Computed values

formula & space group & method & bulk modulus [GPa] \\
\hline
CaHfIr2Al & I-4m2 & HSE12s & 131 \\